SnTiAg4S6 (P3) by HSE → theoretical bandgap energy 0.85 eV
Ga2Li2Ge2Si10Se2S (P-3m1) by HSE → theoretical bandgap energy 0.81 eV
Ti2Pb6SrBa7O24 (Cm) by HSE → theoretical bandgap energy 1.54 eV
NbBiKRbO6 (Pc) by HSE → theoretical bandgap energy 0.64 eV